Simulation summary

Calculations on solid Tl(C12H28NP2S2) (C12H28NP2S2 has SMILES CC(C)P(=S)(N=P([S-])(C(C)C)C(C)C)C(C)C) (molecular crystal, space group P-1, 2 formula units per primitive cell) with rev-vdW-DF2 (remark: this method missed its lab check on differences between like compounds; probably too high, as the crystal has no thermal expansion or disorder; the crystal's vibrations may need more k-points) yield an entropy of sublimation at 298 K and 1 bar of 249 J/(mol K).